DFT results

BaLiMnO₃ (Cmcm, no. 63) by r2SCAN+U (remark: without LO-TO splitting) -> highest optical phonon frequency at Γ 621 cm-1
okayamalite (B₂Ca₂O₇Si) by r²SCAN -> Raman shift of the strongest line 929 cm-1, area percentage of the strongest Raman peak 20, differential Raman cross section per unit volume of the strongest line 9.6 ×10⁻⁹ per cm per sr, sum of the scattering efficiencies of all Raman lines 49 ×10⁻⁹ per cm per sr, ⟨ε∞⟩ 2.99
Gd₃O₆Y (R3̄, no. 148), at a temperature of 600 K by r²SCAN -> median phonon mean free path for heat conduction 49 nm, median group velocity of heat-carrying phonons 2.7 km/s, median τph (heat carriers) 17 ps
GaI₃ (P2₁/c, no. 14) by r2SCAN+rVV10 -> per-axis rms displacement of Ga atoms from equilibrium at 298 K 0.167 angstrom, per-axis rms displacement of I atoms from equilibrium at 298 K 0.186 angstrom
AsGaSeSi (P3m1, no. 156) by r2SCAN+rVV10 and r2SCAN -> maximum longitudinal piezoelectric stress coefficient 0.07 C m⁻², longitudinal d_max 1.7 pC/N, maximum shear piezoelectric charge constant 4.3 pC/N, magnitude of the piezoelectric charge constant under hydrostatic pressure 0.3 pC/N, longitudinal piezoelectric g constant maximised over direction 20.6 mV m/N, largest electromechanical coupling k_t² 0.1 %
ordered Mg₀.₇₅Zn₀.₂₅O (Cmmm, no. 65) by r²SCAN -> F_vib(50 K) 68 meV/atom, F_vib(100 K) 68 meV/atom, F_vib(200 K) 62 meV/atom, F_vib(298 K) 49 meV/atom, F_vib(600 K) -26 meV/atom, F_vib(1000 K) -181 meV/atom
TaW (P2₁/m, no. 11) by PBEsol with spin–orbit coupling -> relative increase in electrical resistivity with temperature at 300 K 0.36 % per K, 77 K resistivity 1.1 μΩ cm, electrical resistivity ρ at 300 K of a 8 nm wire oriented along the most favourable of the three axes 15 μΩ cm, current-weighted electron mean free path at 300 K 10 nm, Drude relaxation time at 300 K 12 fs, electronic thermal conductivity from the Wiedemann–Franz law at 300 K 97 W m-1 K-1
Cl₆Cs₂CuMn (P4/nmm, no. 129) by r2SCAN+U+rVV10 -> per-axis rms displacement of Cs atoms from equilibrium at 298 K 0.131 angstrom, per-axis rms displacement of Cu atoms from equilibrium at 298 K 0.131 angstrom, per-axis rms displacement of Mn atoms from equilibrium at 298 K 0.112 angstrom, per-axis rms displacement of Cl atoms from equilibrium at 298 K 0.130 angstrom
CuO₃Ta (Pnma, no. 62), holes in the valence band by HSE06 with spin–orbit coupling (remark: The holes are so heavy that they may hop rather than move in bands, which the calculation assumes) -> absolute Seebeck coefficient S(T = 300 K) at doping level N = 1e+18 cm⁻³ 777 μV/K, absolute Seebeck coefficient S(T = 300 K) at doping level N = 1e+19 cm⁻³ 579 μV/K, absolute Seebeck coefficient S(T = 300 K) at doping level N = 1e+20 cm⁻³ 382 μV/K, absolute Seebeck coefficient S(T = 300 K) at doping level N = 1e+21 cm⁻³ 194 μV/K
orthorhombic SnTi₃ by r²SCAN -> bandgap calculated with spin–orbit coupling (SOC) 0.00 eV
Ga₆NTa₁₀ (P3̄1m, no. 162) by r²SCAN -> rms displacement of Ta along c at 298 K 0.062 angstrom, Ta RMS displacement ⊥ c at 298 K 0.057 angstrom, rms displacement of Ga along c at 298 K 0.076 angstrom, Ga RMS displacement ⊥ c at 298 K 0.058 angstrom, rms displacement of N along c at 298 K 0.071 angstrom, N RMS displacement ⊥ c at 298 K 0.065 angstrom
ordered CdSe₀.₂₅S₀.₇₅ (Pmn2₁, no. 31) by r²SCAN -> dimensionless Fröhlich hole–LO-phonon coupling strength 1.3, electron polaron coupling constant α 0.51
Cu₂MgSe₄Sn (P4̄2m, no. 111) by HSE06 with spin–orbit coupling -> intrinsic electron or hole concentration at 300 K 3.4e+15 per cm³, intrinsic electron or hole concentration at 600 K 5.2e+17 per cm³, intrinsic electron or hole concentration at 900 K 3.9e+18 per cm³
FO₄PW (C2/c, no. 15), at a temperature of 300 K by r2SCAN+U -> force from third-order IFCs as % of that from second-order IFCs at classical thermal displacements 14, four-phonon percentage of the total scattering rate of heat-carrying phonons 25, tunnelling contribution as a percentage of thermal conductivity 7
rhombohedral In₂O₃ by r²SCAN -> temperature coefficient of the conduction band edge at 300 K (fixed lattice) -0.16 meV/K, zero-point shift ΔE_CBM excluding lattice expansion -91 meV, CB edge energy shift ΔEc at 300 K excluding lattice expansion -117 meV
Se₄TaTl₃ (I4̄3m, no. 217) by r2SCAN+rVV10 and r2SCAN -> mean longitudinal optical phonon energy 13 meV